crystal & symmetry & system & functional & remark & V/N [Å3/atom] \\
\hline
Au$_3$GeBi$_2$ & I4/mmm & - & OFR2 & - & 22.9 \\
GaAl2Sb3 & C2221 & - & DFT (r2SCAN) & - & 29.3 \\
Ti$_2$Co$_2$NiAl & P2/m & - & DFT (r2SCAN) & - & 12.6 \\
FrTl$_2$NbSe$_2$S$_2$ & Fmm2 & - & DFT-PBEsol & - & 31.6 \\
GeSi$_5$ & I$\bar{4}$m2 & - & Tersoff (force field) & - & 20.4 \\
ReCu$_4$In & F$\bar{4}$3m & - & GAM & - & 14.0 \\
Cu6TaVTe8 & P-4m2 & - & LDA+U & - & 24.2 \\
ordered SrSe$_{0.25}$Te$_{0.5}$S$_{0.25}$ & Cmmm & - & PET-OMat-S (machine-learned potential) & - & 34.0 \\
NbW2Si6 & C222 & - & MS-B86bl & - & 13.7 \\
CrMo$_2$Pt$_6$Zn$_3$ & Cmmm & - & SevenNet-l3i5 (machine-learned potential) & not the ground state & 14.9 \\
NiAuIn & Imma & +1% [010] uniaxial strain & BLYP & - & 20.4 \\
ordered PbHf$_{0.5}$Ti$_{0.5}$O$_3$ & Cm & - & DFT-PBEsol & - & 14.0 \\
BaO & F$\bar{4}$3m & - & DFT (LDA) & - & 24.8 \\
Al$_5$N$_2$P$_3$ & R3m & -2.4% [11$\bar{2}$0] uniaxial strain & DFT (r2SCAN) & - & 15.9 \\
SnTeS$_4$ & C2/m & - & PET-OMAD-S+D3(BJ) (machine-learned potential) & - & 21.6 \\
ordered Ba$_{0.75}$Ca$_{0.25}$O & Cmmm & - & MACE-MPA-0 (machine-learned potential) & - & 19.9 \\